orthorhombic Ir₃Os (Cmmm) was studied in LDA, where its density of electronic states g(E) within roughly 0.2 eV on either side of the Fermi level equals 0.812 states/eV per atom and its ⟨v_F⟩ equals 6.886 10⁵ m/s. Within r2SCAN, AlB2-type zirconium boride (P6/mmm) (uniaxial strain ε = -1.6% along [11̄00]) is found to have an average strain perpendicular to the loading direction of 0.241 %. Within HSE06, TaCu3 (Pm-3m) (on the lattice of TaCo3) is found to have a calculated energy band gap of 0.00 eV. Within HSE06, monoclinic AlIn₂P₃ (Cm) is found to have a density of electronic states g(E) within roughly 0.2 eV on either side of the Fermi level of 0.242 states/eV per atom. rhombohedral InHgPTe (R3m) ((101̄0) biaxial strain, ε_∥ = +3%, ε_⊥ = 0) was studied in HSE12s (remark: doubtful: the gap is so narrow that the bands may be crossed or inverted), where its calculated direct gap E_g,dir equals 0.137 eV. hexagonal SnAuV₄C₂ (P6̄m2) was studied in PET-OMAD-S (machine-learned potential), where its single-crystal elastic constant C44 equals 78.83 GPa, its VRH Poisson's ratio equals 0.304, its speed of sound (longitudinal, polycrystalline) equals 5.598 km s⁻¹, its aggregate shear-wave velocity V_S equals 2.968 km s⁻¹ and its Debye temperature from elastic constants equals 425.0 K. orthorhombic Ir₃Mg (Imm2) was studied in PET-OMat-S (machine-learned potential), where its V/N equals 14.7 A^3/atom. Within rSCAN, tetragonal AuBO₂ (I4̄2d) is found to have a density of electronic states g(E) within roughly 0.2 eV on either side of the Fermi level of 0.344 states/eV per atom. orthorhombic Ni₂BaP₄ (Immm) was studied in r²SCAN+SOC, where its density of electronic states g(E) within roughly 0.2 eV on either side of the Fermi level equals 0.297 states/eV per atom. Within vdW-DF2, monoclinic Zn₃Cd₃Te₅Se (Cm) is found to have a calculated energy band gap of 0.42 eV. Within LDA, Ba2ScZrO6 (Fm-3m) is found to have a compression modulus of 153 GPa. rhombohedral ZnSn₃SSe₃ (R3m) was studied in LDA, where its calculated energy band gap equals 0.00 eV.